First-principles data

[DFT (PBEsol)] RhAl [Pm-3m, no. 221], antisite disorder, long-range order parameter S = 0.51, with 1 fully ordered and 0 fully disordered (remark: the lattice partly rebuilt itself on relaxing; a cell changed shape, which a film might not allow; not fully relaxed): minimum interatomic distance r_min for Al-Al pairs = 2.52 Å, minimum Al–Rh nearest-neighbor distance = 2.34 Å, minimum interatomic distance r_min for Rh-Rh pairs = 2.52 Å
[PBE0-D3(BJ)/SMD//B3LYP-D4] the aqueous cleavage of the Si-F bond of Si(SiH3)3-F (a cluster model of silicon after a halogen's etch) by acid hydrolysis with H3O⁺, 1 further explicit water, etchant at 1 mol/L, direct path with no adduct (remark: this method missed its lab check; with so few waters the separated reactants lie too high, so the etchant seems too reactive): ΔG of the reactant complex vs. separated reactants (25 °C) = 30.7 kJ mol⁻¹, Gibbs energy ΔG of the post-reactive complex relative to the reactants at infinite separation (25 °C) = 71.7 kJ mol⁻¹
[CCSD(T)//ωB97X-D3(BJ)] the gas-phase dissociative ionization e⁻ + c-C4H6F2 → C4H6F⁺ (SMILES F[C]1CCC1) + F + 2 e⁻, parent molecule: 1,1-difluorocyclobutane: thermodynamic energy threshold E_thr at 0 K = 12.32 eV
[rev-vdW-DF2] *HCOOH + *Cl → *HCOO + *HCl on Mo(111) (remark: this method missed its lab check; freeing the products takes more than this barrier; no saddle, and the path may rise further; a reactant or product has no intact minimum): barrier along the proposed path, relative to the separately adsorbed reactants = 1.11 eV
[r2SCAN meta-GGA] a-InGaZnO (In:Ga:Zn = 1:1:2), O atom (bonded to 1 Ga and 2 Zn; 3.68 Å from the defect) at an O vacancy (charge +2; the missing O was bonded to 2 In and 1 Ga; nearest metals In at 2.2 Å, Ga at 2.5 Å, In at 2.5 Å, Zn at 3.4 Å and In at 3.9 Å) (remark: not checked against measurements; a learned potential made the glass; includes a lasting rearrangement of the glass; without the cell's charged background, about 0.2 eV higher per unit of positive charge; with the core hole its sign may differ): initial-state ΔBE(O 1s) vs. the O mean in the defect-free film = -0.11 eV, initial-state O 1s core-level shift (CLS) from the same atom's binding energy in the pristine structure = 0.18 eV
[r2SCAN-D4/SMD//B3LYP-D4] neutral Si–N bond hydrolysis in Si(OH)3–NHCH3 (SiCN cluster model) in water, associative pathway in pure water, 3 extra explicit H2O (remark: this method missed its lab check; the change with temperature is unreliable; ωB97M-V's Si-N barriers are far below those from measured etch rates): log10 of the reaction rate per bond in 1/s from the Eyring equation for pure water at 80 °C = 6.5, log10 of the reaction rate per bond in 1/s from the Eyring equation for pure water at 160 °C = 5.8
[ωB97M-V//ωB97X-D3(BJ)] gas-phase bond cleavage in PF4⁻ yielding PF3 + F⁻ (remark: not checked against measurements): dissociation energy (T = 0 K) = 2.09 eV
[ωB97M-V/SMD//B3LYP-D4] TS2 of the aqueous In(OH)2(H2O)-PH2 + H2O reaction (In–P cleavage, cluster model of InP), 1 further explicit water, in pure water, hydrolysis; at this point: In-P breaks: Wiberg bond index (WBI) for the In-P bond to the departing group = 0.09, IAO partial charge of the central In = 1.61 e, q_IAO(leaving P) = 0.07 e
[r2SCAN+rVV10] t-Hf0.5Zr0.5O2 (112) slab in vacuum (P42/nmc, 8 cation layers), indexing cell 3.6 × 3.6 × 5.2 Å, alternate-plane Hf/Zr order, substitution per face: 2 × (2 F for one O) per 37 Å² (remark: not checked against measurements; rough, as the bare film leaves this phase): surface reaction energy for HF on the bare film, per O swapped for 2 F with H2O eliminated (negative if downhill) = -2.571 eV
[rev-vdW-DF2] CoH(PF2)(PF3)* dissociation to Co(PF2)(PF3)* + H* on the CoAl(110) surface exposing both Al and Co (remark: this method missed its lab check): activation energy from the adsorbed reactant = 0.14 eV
[PBE0-D3(BJ)//ωB97X-D3(BJ)] gas-phase reaction e + NbF5(OH2) → NbF4(OH2) + F⁺ + 2e (remark: not checked against measurements): thermodynamic energy threshold E_thr at 0 K = 22.67 eV
[transition-state theory on r2SCAN+rVV10] amorphous Al2O3 surface with an OH density of 7.2 nm⁻², reaction aniline → NHPh* + H* (by N-H scission), lateral cell area 1.11 nm², under 10 Pa of gas (remark: this method missed its lab check on sticking probabilities; one patch of a glass that a learned potential made; other bonds change too; the product can fall back, so it assumes a further step that takes 1 s; the slab has a lower form; with estimated vibrations): log10 of the site-normalized net reaction rate in s⁻¹ at 150 °C, with competing channels neglected = -7.8, log10 of the site-normalized net reaction rate in s⁻¹ at 250 °C, with competing channels neglected = -7.5, log10 of the site-normalized net reaction rate in s⁻¹ at 350 °C, with competing channels neglected = -8.6, log10 of the site-normalized net reaction rate in s⁻¹ at 450 °C, with competing channels neglected = -9.4
[scalar-relativistic r2SCAN] isolated neutral Co–As atom pair, lowest state found, E_int/V_nn, with V_nn the nuclear repulsion energy (remark: not checked against measurements; r2SCAN's free Co atom has a configuration that isn't the lowest in CCSD(T)): interatomic screening function at 0.9 Å separation = 0.0115, interatomic screening function at 1 Å separation = 0.00758, interatomic screening function at 1.1 Å separation = 0.00503, interatomic screening function at 1.2 Å separation = 0.00332, interatomic screening function at 1.3 Å separation = 0.00213, interatomic screening function at 1.4 Å separation = 0.00130
[r2SCAN meta-GGA] amorphous In-Ga-Zn oxide (In:Ga:Zn = 2:3:1), In atom (bonded to 6 O; 3.90 Å from the defect) at interstitial H (charge -1; as H on metal; nearest metals In at 1.8 Å, In at 2.1 Å, Ga at 2.9 Å, In at 3.0 Å and Ga at 3.4 Å) (remark: not checked against measurements; a learned potential made the glass; usually not the lowest form at this charge; without the cell's charged background, about 0.2 eV higher per unit of positive charge; with the core hole its sign may differ): initial-state ΔBE(In 1s) vs. the In mean in the defect-free film = -1.10 eV, initial-state In 1s core-level shift (CLS) from the same atom's binding energy in the pristine structure = -0.63 eV
[transition-state theory on optB88-vdW//r2SCAN+rVV10] clean copper (111) surface, reaction [C2H3O2]* + MoCl5 → Cl* + [C2H3O2]MoCl4* at a full inhibitor layer of acetic acid (bound by AcOH → C2H3O2* + ½ H2; 6.7 per nm²), lateral cell area 1.48 nm², under 10 Pa of gas (remark: not checked against measurements; a higher saddle may lie on the way; an unconfirmed saddle; the adsorbed precursor is ionized, so this holds only at about one per cell; the product can fall back, so it assumes a further step that takes 1 s; with estimated vibrations): log10 of the site-normalized net reaction rate in s⁻¹ at 250 °C, with competing channels neglected = -7.1, log10 of the site-normalized net reaction rate in s⁻¹ at 400 °C, with competing channels neglected = -8.5, log10 of the site-normalized net reaction rate in s⁻¹ at 550 °C, with competing channels neglected = -9.4
[ωB97M(2)//PBE0-D3(BJ)] gas-phase reaction ZnEt2 + HF → ZnEtF + C2H6 (remark: not checked against measurements): heat of reaction at 298 K (ΔH, negative if exothermic) = -115.7 kJ mol⁻¹
[r2SCAN+rVV10] adsorbed Cu monomer on graphene: d_min(adatom–C) at the lowest-energy adsorption site = 2.15 Å, z_ad − z_top(clean) at the lowest-energy site = 2.11 Å, Bader charge at the most stable site = 0.12 e, magnitude of the adatom's Hirshfeld magnetic moment (spin only) at the lowest-energy site = 0.77 Bohr magnetons
[CCSD(T)//PBE0-D3(BJ)] gas-phase reaction Ti2Br8 → 2 TiBr4 (remark: not checked against measurements): Δ_dissH(298 K) = 15.6 kJ mol⁻¹
[rev-vdW-DF2] decomposition of surface-bound CHCHCHCHCHC to surface-bound CCHCHCHCHC and hydrogen adatom on Rh(111): d_TS(C-H), breaking bond = 1.59 Å, magnitude of the imaginary frequency at the transition state in the rigid-slab approximation = 787 1/cm, q_Bader(ads) at the TS = -0.60 e, ZPVE correction to the forward barrier height = -0.12 eV
[DD-PBE0 on HSE06 geometries] diamond cubic Si [Fd-3m], Sn on Si's site next to interstitial Fe, charge +1, spin 3/2, about C2v symmetry, nucleus: Si with 4 Si at 2.35 to 2.36 Å, 4.77 Å from the atom with the most spin, mean of 2 alike (remark: the isotropic part lacks core polarization): Si-29 contact hyperfine constant = 2.63 MHz, anisotropic ²⁹Si hyperfine constant b (A∥ = a + 2b) = -0.12 MHz
[scalar-relativistic CCSD(T)] an isolated pair of neutral Sb and Xe atoms, lowest electronic state found, relative to the separate atoms (remark: not checked against measurements): energy relative to the separated atoms at R = 1.4 Å = 72.68 eV, energy relative to the separated atoms at R = 1.5 Å = 51.75 eV, energy relative to the separated atoms at R = 1.6 Å = 36.95 eV, energy relative to the separated atoms at R = 1.8 Å = 18.87 eV, energy relative to the separated atoms at R = 2 Å = 9.732 eV, energy relative to the separated atoms at R = 2.2 Å = 5.211 eV
[LC-ωPBE-D3(BJ)/SMD//B3LYP-D4] Si–O bond cleavage in the silicon oxynitride cluster model Si(OSiH3)2(NH2)-OSiH3 by HF in aqueous solution, microsolvated by 3 extra waters, 1 mol/L etchant, associative route (remark: this method missed its lab check): Gibbs free energy of the third intermediate (adduct) relative to the separated reactants at 25 °C = 7.2 kJ mol⁻¹, Gibbs free energy of the fourth intermediate (adduct) relative to the separated reactants at 25 °C = 7.8 kJ mol⁻¹, Gibbs energy ΔG of the post-reactive complex relative to the reactants at infinite separation (25 °C) = -23.0 kJ mol⁻¹
[scalar-relativistic r2SCAN] an isolated pair of neutral Hf and Pb atoms, lowest electronic state found, spin-unrestricted: mean-square total spin ⟨S²⟩ at a distance of 1.6 Å = 0.74, mean-square total spin ⟨S²⟩ at a distance of 1.8 Å = 0.38, mean-square total spin ⟨S²⟩ at a distance of 2 Å = 0.00, mean-square total spin ⟨S²⟩ at a distance of 2.2 Å = 0.00, mean-square total spin ⟨S²⟩ at a distance of 2.4 Å = 0.00
[r2SCAN meta-GGA] regular Si-O bond near the interface of SiO2 on Si(001), 0.7 Å into the amorphous SiO2 from interface 1, total charge 0, reaction: among the atoms of Si-O + H2O, a step that breaks O-H and forms Si-O and O-H (remark: one path at one site in one model; the reactants have a lower arrangement; not checked against measurements): energy change from the isolated neutral site and gaseous H2O to the initial state = 0.17 eV
[rev-vdW-DF2] AlCpI adsorbed on Al/Ir-terminated IrAl(110): aluminum–iodine bond length in the adsorbate = 2.53 Å
[r2SCAN+rVV10] NaCl-type AlN with 16.7% Ca and 16.7% Hf substitution on the cation sublattice, zero pressure, one Al32Ca8Hf8N48 SQS: effective CN of Al = 5.0, average bond length l_av of Al = 2.032 Å, effective CN of Hf = 5.7, average bond length l_av of Hf = 2.174 Å, effective CN of Ca = 5.7, average bond length l_av of Ca = 2.312 Å
[transition-state theory on r2SCAN+rVV10] amorphous hydrogenated silicon carbide (a-SiC:H) containing 42 at.% hydrogen (Si40C44H60 model), reaction Si-CH3 + H2O → Si-OH + CH4 of one molecule with one Si-CH3 bond, single typical site: bond length 1.88 Å, Si under attack with 1 H and 3 C neighbors, departing C with 3 H and 1 Si neighbors at 109°, 111° and 115° to the bond (remark: not checked against measurements; the glass is a bond-switching model; no tunnelling or back reaction): log10 of the pre-exponential factor in s⁻¹ at 900 °C, including the zero-point contribution = 12.7
[LAK on r2SCAN geometries] heavily doped Si (Fd-3m) with Tl substituting for 1.56% of the host atoms (7.7×10²⁰ cm⁻³), neutral dopants arranged periodically, fixed undoped r2SCAN cell, without spin-orbit interaction (remark: the same calculation in HSE06 missed its lab check; the mass is rough, as the band is strongly mixed): hole optical mass = 0.402 m_e, unscreened plasma frequency = 1.63 eV
[r2SCAN+rVV10] polar orthorhombic (Pca21) Hf0.5Zr0.5O2 with Ti on 9.38% of the cation sites, zero pressure, one Zr15Hf14Ti3O64 SQS (remark: not checked against measurements): unit-cell parameter a = 5.251 Å, unit-cell dimension along the b axis = 5.009 Å, c-axis lattice constant = 5.046 Å
[RPBE] AlN [P6_3mc, no. 186], ordered alloy with P on 1 of 8 N sites, wurtzite, charge-neutral Al8N7P supercell, space group P3m1: average cell edge a reduced to the host unit cell = 3.245 Å, c_avg (host-cell basis) = 5.193 Å
[r2SCAN meta-GGA] amorphous-phase Ti60Ni40, nonmagnetic calculation (remark: not checked against measurements; a learned potential made the glass; rough, from one cell): bulk modulus = 150 GPa
[HSE06 on r2SCAN+rVV10 geometries] free-standing (001) slab of monoclinic (P21/c) HfO2 with 6 cation layers, 1 NH3(ads) per side per cell, cell area 26 Å² (remark: not checked against measurements; sensitive to the arrangement of H; the k-mesh can miss a band edge): surface ionization potential on the side where the vacuum level lies higher = 6.76 eV, ionization energy of the surface with the lower vacuum level = 6.57 eV, electron affinity E_ea of the termination with the higher vacuum energy = 1.49 eV, electron affinity E_ea of the termination with the lower vacuum energy = 1.30 eV, calculated energy gap (counting any surface states) = 5.3 eV